First-principles data

## Sr2IrAuIn4 (space group Amm2)
DFT-r2SCAN results
N(EF) with SOC: 0.45 per eV per atom